Simulation summary

a-InGaZnO₄ model prepared by cooling at 270 K/ps, O atom (bonded to 1 Ga and 3 Zn; 3.25 Å from the defect) at interstitial H (charge +1; as a hydroxyl; nearest metals Zn at 2.2 Å, Ga at 2.4 Å, Zn at 2.6 Å, Zn at 2.7 Å and In at 2.7 Å) by r²SCAN (remark: such values missed their lab check; a learned potential made the glass) -> ¹⁷O quadrupole coupling constant (C_Q) -3.15 MHz, EFG tensor asymmetry 0.27